Formula & Space group & System & Functional & Density of states within about 0.4 eV of the Fermi energy [states/eV per atom] \\
\hline
Sc$_2$IrPd$_3$Si$_4$ & P-4m2, no. 115 & neutral Ir vacancy defect, supercell of 40 atoms & hybrid DFT (HSE06) & 0.345 \\